Computed values

r2SCAN run on cubic Co25Ru4 (No. 217), Li as a dilute alloying solute finished: dilute heat of solution of Li = 0.27 eV, E_sol(Li) at the solubility limit = 0.27 eV, ΔV per Li atom = 1.4 Å³
r2SCAN run on rhombohedral Hf3N (No. 167), Li as a dilute alloying solute finished: dilute heat of solution of Li = 1.83 eV, E_sol(Li) at the solubility limit = 1.83 eV, ΔV per Li atom = -3.4 Å³